DFT results

crystal & case & theory & remark & proportion of the band due to the named motion [%] \\
\hline
clean h-La2O3(0001) surface & band of the umbrella of CH3 bonded to N (mixed with the antisymmetric deformation of CH3 bonded to N; 2 modes per cell) at the reacting site after the step SiMe3(NMe2) → SiMe3* + NMe2*, 1.2 nm² cell & r²SCAN+rVV10 & the product may have lower forms & 71 \\
p(2×2) asymmetric-dimer phase of bare Ge(100) & band of the twist of CH2 bonded to C and N (mixed with the rock of CH3 bonded to C; 4 modes per cell) at the reacting site after the step Hf(NEtMe)4 → Hf(NEtMe)3* + NEtMe*, 1.3 nm² cell & r²SCAN+rVV10 & the product may have lower forms & 71 \\
clean Si0.5Ge0.5(001)-2×1 & band of the scissor of SiH2 bonded to two Si (mixed with the antisymmetric deformation of SiH3 bonded to Si; one mode per cell) at the reacting site after the step Si2H6(g) → Si2H5* + H* (at the two atoms of one dimer (bare Si and bare Si)), 2.5 nm² cell & r²SCAN+rVV10 & the product may have lower forms & 78 \\
(101) surface of α-cristobalite SiO2 with 4.9 Q³ silanols/nm² & band of the bend of OH bonded to Si (mixed with the Si-O stretch of OH bonded to Si; motion of the slab's own bonds; the lower in wavenumber of 2 such; 4 modes per cell) at the reacting site after the step O-H* + MoOCl4 → O-MoOCl3* + HCl, 1.6 nm² cell & r²SCAN+rVV10 & the product may have lower forms & 62 \\
Si(110) with adsorbed H covering the rest of the surface & band of the rock of SiH3 bonded to Si (2 modes per cell) at the reacting site after the step Si2H6(g) → Si2H5* + H* (at two bonded surface atoms (bare Si and bare Ge)), 1.3 nm² cell & r²SCAN+rVV10 & the product may have lower forms & 67 \\
hydroxylated monoclinic HfO2(-111), with 2.3 terminal OH and 2.3 bridging OH per nm² & band of the skeletal bend at Mo bonded to three Cl and three O (mixed with the skeletal bend at Hf bonded to Cl and six O; one mode per cell) at the reacting site after the step O-H* + MoOCl4 → O-MoOCl3* + HCl, 1.3 nm² cell & r²SCAN+rVV10 & other bonds also changed, which the equation doesn't show; the product may have lower forms & 51 \\
bare Ir(111) & band of the rock of CH2 bonded to C and Ir (mixed with the rock of CH3 bonded to C; 2 modes per cell) at the reacting site after the step ZnEt* → Zn* + Et* (earlier: ZnEt2 dissociates at its bond to Et), 1.0 nm² cell & r²SCAN+rVV10 & noisy force constants; the product may have lower forms & 75 \\
bare AlAs(110) & band of the skeletal bend at C bonded to As and three C (mixed with the C-As stretch of AsH bonded to Al and C; bend of AsH bonded to Al and C; the higher in wavenumber of 2 such; one mode per cell) at the reacting site after the step AsH2C(CH3)3(g) → AsHC(CH3)3* + H* (at two bonded surface atoms (bare Al and bare As)), 1.4 nm² cell & r²SCAN+rVV10 & the product may have lower forms & 28 \\